{"formula": "AlSiS3", "sg": "R-3", "case": "temperature: 300", "xc": "r²SCAN+rVV10", "lattice thermal conductivity along c at 300 K by the Boltzmann equation in r2SCAN [W/(m K)]": 2.71}
{"formula": "Cs2NiO2", "sg": "I4/mmm", "xc": "r²SCAN+U", "net moment [μB per atom]": 0.0}